- shorted capacitor of polar (Pca21) Hf0.5Zr0.5O2 (001) on Ti-ended TiN(111) and under Ta(110), 8 cation planes thick, ordered alloy, rock-salt TiN and bcc Ta strained to fit the film, abrupt single-domain model, polarization counted from cubic fluorite: spin-polarized r²SCAN+rVV10 on geometries relaxed without spin (remark: not checked against measurements) energy per unit area for upward polarization relative to downward -0.27 J/m2